Calculated properties

Si39BC39As (Cm) / r2SCAN meta-GGA / E_f: -0.3 eV atom⁻¹